Simulation summary

ordered W$_{0.5}$Mo$_{0.5}$Te$_{2}$ (P-6m2)
functional: optB88-vdW
calculated largest energy gap near the Fermi level: 0.750 eV
calculated HOMO-LUMO gap: 0.750 eV

Li$_{4}$PH (I4$_{1}$/a)
functional: vdW-DF2
average volume per atom: 14.6 Å3/atom

ordered MoS$_{0.5}$Se$_{1.5}$ (P3m1), neutral S vacancy ($\mathrm{V_{S}}$), simulation box of 24 atoms
functional: PBE+D3(BJ)
calculated HOMO-LUMO gap: 0.073 eV

PtPd$_{2}$Hg (C2/m), (010) surface, slab thickness = 8.7 Å
functional: MACE-MPA-0 (machine-learned potential)
surface energy per unit area: 1.28 J m⁻²